Task: estimate the DFT-PBEsol result for Fe3Ga2Ni3 [#69] (remark: doubtful: it relaxed to a cell whose proportions differ from the given one's by over 8%).
Answer: energy relative to the composition-weighted average of Fe3Ga and Ni3Ga in their Pm-3m forms 39.75 meV per atom, ν (Hill average) 0.345, polycrystalline P-wave velocity 5.684 km s⁻¹, S-wave velocity of the polycrystalline material 2.767 km s⁻¹ and θD from elastic constants 411.4 K